Q: What does PET-OMat-S (machine-learned potential) give for trigonal InBPAs in No. 156?
A: The E_f is 0.14 eV atom⁻¹.

Task: estimate the r2SCAN meta-GGA result for cubic Al3Fe in No. 221 (remark: doubtful).
Answer: bulk modulus B0 143 GPa

Task: estimate the PBEsol0 result for cubic ordered Cd0.75Zn0.25S in No. 215.
Answer: calculated min. direct gap 2.868 eV

Q: What does PW91 give for tetragonal BaAg2O2 in No. 141?
A: The mean atomic volume is 19.4 Å3/atom.

Task: estimate the r²SCAN+rVV10 result for Pb3BPO3 in P63/mmc.
Answer: mean atomic volume 18.0 Å3/atom

Q: What does PBE+D3 give for trigonal ordered Ga0.625Al0.375Se in No. 156 (ε_biax = +3% in the (0001) plane, all other strains zero)?
A: The calculated VBM–CBM gap is 0.63 eV.

Task: estimate the GFN1-xTB (tight binding) result for trigonal SnSi5C6 in No. 156 (under biaxial strain of +1.5% in the (0001) plane).
Answer: directional harmonic mean hole mass ⟨1/mh*⟩⁻¹ 1.325 m0, elastic strain energy 7.774 meV/atom and mean in-plane stress σ∥ (positive = tensile) 6.995 GPa

Q: What does GW (G0W0@PBEsol) give for trigonal ordered Mg0.75Zn0.25O in No. 156 (under biaxial strain of +3% in the (11-20) plane)?
A: The calculated min. direct gap is 3.806 eV.

Task: estimate the DFT-LDA result for tetragonal ordered W0.75Mo0.25O3 in No. 123.
Answer: lattice constant a 7.571 Å, unit-cell parameter c 3.786 Å, crystal density 6.423 g/cc, mean nearest-neighbour (NN) spacing 1.891 Å, minimum distance from Mo to its nearest neighbors 1.887 Å and longest Mo bond length in the first coordination shell 1.893 Å

Task: estimate the r2SCAN meta-GGA result for Ba2ZrTiO6 in Pmm2 (+0.75% uniaxial strain along [001]) (remark: doubtful).
Answer: directional harmonic mean hole mass ⟨1/mh*⟩⁻¹ 1.349 m0

Q: What does GGA-PBE give for L10 NiCu in No. 123 (ε_biax = +4.5% in the (100) plane, all other strains zero)?
A: The minimum optical phonon frequency ω_min at the Γ point (imaginary modes negative) is 152.2 cm-1.

Task: estimate the GGA-PBE result for rhombohedral Hf2BO in No. 166 (lattice fixed to that of Hf2CO).
Answer: D(E) averaged from about 0.2 eV below to about 0.2 eV above EF 0.290 states/eV per atom and mean Fermi velocity ⟨vF⟩ 6.775 10⁵ m/s

Q: What does SevenNet-l3i5 (machine-learned potential) give for monoclinic FeCoSn2 in No. 4?
A: The E_f is 0.11 eV atom⁻¹.

Q: What does GGA-PBE give for MgHfSi2O7 in C2 (+2.4% biaxial strain in the (010) plane)?
A: The me* is 0.51 m0.

Q: What does GGA-PBEsol give for tetragonal CuPTe2 in No. 115?
A: The mean atomic volume is 24.7 Å3/atom.

Q: What does GGA-PBE give for Co3Fe in C2/m?
A: The mean atomic volume is 11.1 Å3/atom.

Task: estimate the GGA-PBE result for Mg3Ag4In in R-3m (+1% biaxial strain in the (0001) plane, other dimensions held).
Answer: calculated VBM–CBM gap 0.00 eV

Q: What does rSCAN give for cubic tantalum carbide?
A: The D(E) averaged from about 0.2 eV below to about 0.2 eV above EF is 0.302 states/eV per atom and the mean Fermi velocity ⟨vF⟩ is 10.00 10⁵ m/s.

Q: What does GGA-PBEsol give for orthorhombic TiTaHfAl9 in No. 42?
A: The D(E) averaged from about 0.4 eV below to about 0.4 eV above EF is 0.319 states/eV per atom.

Task: estimate the GGA-PBEsol result for SnGe in P63mc (at 1.5 GPa).
Answer: lattice constant a 4.268 Å, unit-cell parameter c 7.025 Å, crystal density 5.735 g/cc, mean nearest-neighbour (NN) spacing 2.617 Å, minimum distance from Sn to its nearest neighbors 2.617 Å and longest Sn bond length in the first coordination shell 2.630 Å

Task: estimate the WC result for rhombohedral TaV3N4 in No. 166 (remark: doubtful: it includes the strain energy of another functional's geometry).
Answer: E_f -1.12 eV atom⁻¹

Q: What does GGA-PBE give for Pb2ZrTiO6 in Amm2?
A: The calculated VBM–CBM gap is 2.33 eV.

Task: estimate the rev-vdW-DF2 result for WMo3Te8 in Pmm2 (remark: doubtful).
Answer: me* 0.48 m0

Q: What does GGA-PBE give for monoclinic ordered PtGe0.5Si0.5 in No. 11?
A: The E_f is -0.57 eV atom⁻¹.